First-principles data

compound; symmetry; theory; remark; E_f [eV per atom]; measured
Mg3GeO4; Cm, No. 8; rev-vdW-DF2; -; -2.21; -
Hf2GeTiO8; Pmm2; GGA-PBEsol; -; -2.82; -
Eu5Si2Bi2; Cmce, No. 64; PBE+U; -; -0.62; -
indium nitride; P-6m2, No. 187; rev-vdW-DF2; -; 0.51; InN (P63mc): formation enthalpy = -4.8 kcal/mol (298 K)
MgCdZn2O4; P3m1, No. 156; GGA-PBE; -; -1.58; -
NaCuTaNbO6; R3, No. 146; r2SCAN+rVV10; -; -2.51; -
NbTaSTe3; P3m1, No. 156; LDA; doubtful: it includes the strain energy of another functional's geometry; -0.58; -
SmLaMn10; Immm, No. 71; GGA-PBE; -; 0.18; -